Crystal, Symmetry, System, Theory, Remark, Result
zinc-blende ZnS, F4̄3m, "hydrogen in an interstitial position (Hᵢ), charge +1, C3v symmetry, local vibrational mode: the highest of 4 found about its light atoms, mainly a stretch of S-H", DFT (r2SCAN), -, wave number within the harmonic approximation 2646 cm⁻¹; vibrational wavenumber in the harmonic approximation using a cell with 64 sites and a single k point 2655 cm⁻¹; ω_harm (defect H → D) 1898 cm⁻¹; harmonic frequency with ³⁴S substituted for ³²S at a site 1.34 Å from the defect's H 2644 cm⁻¹
"initially bare Mo(100), then modified (added S: 1.3 per nm²)", -, "recoil ejection of Mo from the surface, kick along the outward normal to the Mo atom, which has 9 Mo-Mo and 1 Mo-S bonds to the surface and lies 1.42 Å below the highest atom, 0.79 nm² cell at 0 K, one trajectory after a recoil of 7.485 eV", r²SCAN molecular dynamics, -, normal component of the Mo kinetic energy after 160.99 fs 0.67 eV; normal component of the Mo kinetic energy after 207.7 fs 0.42 eV
OH-terminated α-cristobalite SiO₂(101) with 4.9 single Si-OH groups per nm², -, "band of the antisymmetric deformation of CH3 bonded to Al (4 modes per cell) at the reacting site after the step Hf-O-H* + AlMe3 → Hf-O-AlMe2* + CH4 (earlier: HfCl4 binds at O-H and loses Cl as HCl, then H2O replaces the grafted group's Cl with OH, releasing HCl (three times)), 1.6 nm² cell", DFT-PBEsol, not checked against measurements; the product may have lower forms, IR intensity per cell from the dynamic dipole normal to the surface 1.7 km/mol
a-In-Zn-O (cation ratio In:Zn = 1:1), -, "O atom (neighbours Zn at 1.95 Å (which has 4 O), Zn at 1.99 Å (4 O), In at 2.11 Å (5 O), Zn at 2.21 Å (5 O); 3.24 Å from the defect) at an O vacancy holding one H (charge -1; as H on metal; the missing O was bonded to 1 In and 2 Zn; nearest metals Zn at 1.8 Å, In at 2.4 Å, Zn at 2.4 Å, In at 3.4 Å and Zn at 3.7 Å)", LAK ΔSCF on r²SCAN geometries, "not checked against measurements; a learned potential made the glass; it may ionize in a larger cell; metals trap two of the electrons, and in HSE06 such forms are almost never as stable as charge +1; without the cell's charged background, about 0.2 eV higher per unit of positive charge", O 1s core-level shift (CLS) from the mean O binding energy in the pristine film -0.37 eV
a-In-Ga-O (cation ratio In:Ga = 2:1), -, "Ga atom (bonded to 5 O; 2.47 Å from the defect) at an O vacancy (charge +2; the missing O was bonded to 2 In and 2 Ga; nearest metals In at 2.1 Å, Ga at 2.2 Å, In at 2.2 Å, Ga at 2.5 Å and Ga at 3.7 Å)", LAK on r²SCAN geometries, such values missed their lab check; a learned potential made the glass, C_Q(⁷¹Ga) 17.8 MHz
"OH-terminated m-HfO₂(1̄11) (terminal OH: 2.3 nm⁻², bridging OH: 2.3 nm⁻²)", -, "surface Hf atom (bonded to 6 O, and to Cl of the adsorbate; 1.6 Å below the adsorbate-free surface's top heavy atom) beside intact adsorbed HfCp2Cl2, coverage 0.76 per nm²", HSE06 ΔSCF on r²SCAN+rVV10 geometries, "its lab check passed, but had no case like this; its calibration, in a metal, may not carry over; less sure for a transition metal in a compound", "Hf 4f7/2 core ionization energy (relative to the vacuum level of the surface with no adsorbate, calibrated using one experimental peak) 21.47 eV"
rutile tin(IV) oxide, P4₂/mnm, "niobium-for-tin substitution complexed with a zinc-for-tin substitution (NbSn–ZnSn), in its lowest form at each charge", DD-r²SCAN, not checked against measurements, V_rel (q = 0) 0.5 Å3
4H-SiC, P63mc, "S on C's site next to vanadium (V, which isn't a vacancy) on Si's site, 4H polytype, charge +2, spin 1/2, on the quasi-cubic site of C and the quasi-cubic site of Si, about Cs symmetry, nucleus: Si with 4 C at 1.86 to 1.93 Å, 2.67 Å from the atom with the most spin, mean of 2 alike", DD-PBE0 on HSE06 geometries, the isotropic part lacks core polarization, isotropic hyperfine interaction with the ²⁹Si nucleus -30.8 MHz; ²⁹Si anisotropic hyperfine parameter b (with A∥ = a + 2b) -1.33 MHz
MoO₂Cl₂* dissociation into MoOCl₂* and O* on Si-terminated Mo₃Si(110) with 7.4 preadsorbed Cl atoms per nm², -, 1.35 nm² cell, optB88-vdW//rev-vdW-DF2, "the same calculation in rev-vdW-DF2 missed its lab check on clean surfaces' barriers; the layer rearranges into a higher form than its reference, and a lower one may exist", "Ea from the adsorbed reactant 0.37 eV; ΔEa,app (covered − clean), with gas-phase reference states 1.71 eV"
a-In–Ga–Zn–O with cation ratio In:Ga:Zn = 10:1:1, -, "O atom (bonded to 3 In and 1 Zn; 2.63 Å from the defect) at an O vacancy holding two H (charge 0; as two H on metals; the missing O was bonded to 3 In and 1 Ga; nearest metals Ga at 1.8 Å, In at 2.3 Å, In at 2.4 Å, In at 2.5 Å and In at 3.6 Å)", DFT (r2SCAN), not checked against measurements; a learned potential made the glass; includes a lasting rearrangement of the glass; with the core hole its sign may differ, "O 1s BE shift (initial state only) vs. mean O BE of the defect-free film 0.71 eV; O 1s binding energy shift without final-state effects, relative to the same atom in the absence of the defect -0.07 eV"
a-In–Ga–Zn–O with cation ratio In:Ga:Zn = 3:1:1, -, "In atom (bonded to 6 O; 3.07 Å from the defect) at an O vacancy with one H 2.2 Å away (charge -1; as H on metal; the missing O was bonded to 2 In and 1 Zn; the metals nearest to the vacant site are In at 1.6 Å, Zn at 1.7 Å, In at 2.4 Å, Ga at 3.3 Å and In at 3.5 Å)", HSE06 on r²SCAN geometries, "such values missed their lab check, which had only other elements; a learned potential made the glass; it may ionize in a larger cell; metals trap two of the electrons, and in HSE06 such forms are almost never as stable as charge +1", ¹¹⁵In NMR quadrupolar coupling parameter C_Q 210 MHz
"AlN(0001), with three F for every four top Al atoms", -, "surface Al atom (bonded to 3 N, and to O of the adsorbate; 1.8 Å below the adsorbate-free surface's top heavy atom) beside intact adsorbed H2O, coverage 1.00 per nm²", r²SCAN on r²SCAN+rVV10 geometries, the slab has an unscreened polarization field; a bond of the surface opens, "Bader charge on Al in the ground state 2.42 e; Bader atomic charge q(Al) in the core-hole final state, hole charge counted 2.75 e"
Sc(Me-amd)3 adsorbed on Al/Sc-terminated Al3Sc(111) precovered with 15.3 Al per nm², -, "2.03 nm² cell, Me-amd: N,N'-dimethylacetamidinate", RPBE//rev-vdW-DF2, "the same calculation in rev-vdW-DF2 missed its lab check on clean surfaces; the surface itself rearranges; the layer rearranges into a higher form than its reference, and a lower one may exist", energy of adsorption (negative = exothermic) -0.30 eV
CuI, F-43m, "in shear on (111) along [1-10], other stresses relaxed", DFT-PBEsol, not checked against measurements; another distortion may set in much earlier, engineering shear strain γm corresponding to the stress maximum 38.5 %
alpha-Al2O3, R-3c, "F on O's site next to a vacancy of O, net spin 0 μB at charge +1 and 1 μB at charge 0, in a metastable form at charge +1", DFT (r2SCAN), from an extrapolated curve; such values missed their lab check, "reorganization energy in charge state 0, from the optimized geometry of charge state +1 1.74 eV; Huang-Rhys parameter for charge state 0, from the relaxed geometry of charge state +1 36"
cubic Cu (copper), Fm3̄m, "cleavage fracture on a (111) plane decorated with Bi_Cu substitutional defects, 9.04 Bi per nm² or 1 per 2 primitive cells of the plane, neutral cell, cut between atomic planes 2.06 Å apart", r²SCAN+rVV10 on r²SCAN geometries, the same calculation in r2SCAN missed its lab check; the guests by themselves already part the crystal, "change in relaxed cleavage energy per bismuth atom (energy of segregation from the crystal to the cleaved surface, negative means embrittlement) -1.60 eV; relative change in relaxed W_sep vs. the pure crystal -62.2 %"